compound, space group, system, theory, cleaving energy [J m⁻²]
stibnite Sb2S3, Pnma, "sheet, 2 layers", MACE-MPA-0+D3(BJ) (machine-learned potential), 0.55
TiBr2, C2/m, "sheet, 4 layers", CHGNet 0.3.0+D3(BJ) (machine-learned potential), 0.38